First-principles data

r2SCAN with HSE06 band edges predicts that the FePd/a-ZrO₂ interface (remark: a learned potential made the glass; doubtful) has a p-type Schottky barrier of 3.316 eV.
r2SCAN+rVV10 predicts that P2₁/m TiS₃ (101̄) on a F4̄3m ThNiSn (110) substrate has an ideal work of separation (W_sep) of 2.57 J/m2, a shortest distance across the interface of 2.23 Å and a potential step due to the interface dipole of 1.29 eV.